The (101) surface of Se$_7$Ti (space group No. 11) was studied in r2SCAN+D4, where its surface energy per unit area equals 0.15 J/m².

Within r2SCAN+rVV10, the (101) surface of Cd4SiAs4 (space group I41/amd) is found to have a surface energy per unit area of 0.43 J/m².